Computed values

[RPBE//rev-vdW-DF2] NH2(ads) → NH(ads) + H(ads) on Mo(110) with a preadsorbed NH density of 7.1 nm⁻², 1.12 nm² cell (remark: not checked against measurements; the layer rearranges into a higher form than its reference, and a lower one may exist; the layer has a lower arrangement that the search missed; the search may have missed a lower arrangement of the layer): surface reaction energy ΔE, each adsorbate in its own cell = -0.47 eV
[r²SCAN] amorphous InGaZnO4 (cooled at 270 K/ps), O atom (bonded to 2 In, 1 Ga and 1 Zn at 1.92 to 2.28 Å), defect-free, quenched sample 8 (remark: such values missed their lab check; a learned potential made the glass): ¹⁷O quadrupolar coupling constant C_Q = 3.05 MHz, quadrupolar asymmetry = 0.24
[r²SCAN ΔSCF on r²SCAN+rVV10 geometries] Ir(111) (clean surface), C atom (in CO; bonded to O, and to Ir of the surface; one of 2 alike) of reacted Mo(CO)6 (split into C4MoO4 (on Ir) and 2 × CO (on Ir)), coverage 0.98 per nm² (remark: its lab check passed, but had no case like this; other products may be lower): C 1s XPS peak position on a Fermi-referenced binding-energy scale calibrated with one measured line = 286.11 eV
[ωB97M-V//ωB97X-D3(BJ)] gas-phase dissociative electron attachment e⁻ + MgCp(NCO) → Mg(NCO) + Cp⁻ (remark: not checked against measurements): reaction threshold energy from thermochemistry at 0 K = 1.87 eV
[r²SCAN] Al/Nb co-doped tetragonal HfO2 (P42/nmc) with 6.25% Al and 6.25% Nb on the cation sites, stress-free, one quasi-random Hf28Al2Nb2O64 cell (remark: not checked against measurements; the tetragonal cell is distorted, and is tetragonal only on average): short lattice constant of the pseudocubic cell = 5.042 angstrom, second-longest pseudocubic lattice parameter = 5.081 angstrom, largest pseudocubic lattice parameter = 5.248 angstrom
[HSE] a stack of amorphous Al2O3 between TiN(001) electrodes, interface 1 (remark: one small model of the interface; this method failed its lab check on electron barriers): hole barrier height from the Fermi level to the oxide VBM = 4.95 eV
[HSE] zinc-blende Si0.5Ge0.5 [F-43m], Fe_i center, an ordered alloy, charge +1, spin 3/2, about C3v symmetry, nucleus: Ge with 4 Si at 2.40 to 2.47 Å and 1 Fe at 2.78 Å, 2.78 Å from the atom with the most spin, mean of 3 alike (remark: the isotropic part lacks core polarization): a_iso(⁷³Ge) = -3.48 MHz, ⁷³Ge dipolar hyperfine constant T (A∥ = a_iso + 2T) = -0.48 MHz
[rev-vdW-DF2] W_Si defect in the topmost plane of the Si-terminated (011) surface of IrSi, axes b < a < c (remark: this method missed its lab check on pure metals; reference state: a whole plane shifted sideways, so it may depend on the slab's size): E_segr from a like site at 4.5 Å depth to this site (negative if exothermic) = 0.86 eV
[GGA-PBEsol] polar orthorhombic (Pca21) Hf0.5Zr0.5O2 with Si on 3.12% of the cation sites, stress-free, one quasi-random Zr16Hf15SiO64 cell, single domain, axis 1 the long one and 3 along the polarization as counted from fluorite (remark: not checked against measurements): elastic stiffness constant C11 = 374 GPa, elastic stiffness constant C22 = 374 GPa, elastic stiffness constant C33 = 361 GPa, elastic stiffness constant C23 = 129 GPa, elastic stiffness constant C13 = 115 GPa, elastic stiffness constant C12 = 148 GPa
[r²SCAN+rVV10] Mn_W–H_ad complex in free-standing monolayer 2H-WSe2 (remark: the same atoms are lower as another defect; such values missed their lab check): charge-state transition level (-/2-) referenced to the VBM = 2.35 eV, charge-state transition level (-/2-) under the CBM = -0.65 eV, (-1/-2) charge transition level relative to the vacuum level = -2.99 eV
[CCSD(T)//ωB97X-D3(BJ)] gas-phase dissociative ionization e⁻ + SiMe3(OMe) → SiMe2(OMe)⁺ + CH3 + 2 e⁻ (remark: not checked against measurements): reaction threshold energy from thermochemistry at 0 K = 9.97 eV
[PBE0-D3(BJ)//ωB97X-D3(BJ)] gas-phase ligand exchange Mo(CH2CHCH2)Cp(CO)2 + Si2H6 → MoHCp(CO)2 + CH2CHCH2SiH2SiH3 (remark: not checked against measurements; the saddle lies below the separated products): enthalpic barrier at 298 K from infinitely separated reactants along the singlet reaction path = 151.0 kJ mol⁻¹